Within r²SCAN, Ni2BiTe (P-6m2, no. 187) is found to have a number of 3d electrons per nickel atom in filled states of 9.0, a centroid of the occupied Ni 3d PDOS (EF = 0) of -1.82 eV, a number of 6s electrons per bismuth atom in filled states of 1.9, a centroid of the occupied Bi 6s PDOS (EF = 0) of -11.31 eV, a number of 6p electrons per bismuth atom in filled states of 3.3 and a centroid of the occupied Bi 6p PDOS (EF = 0) of -3.73 eV.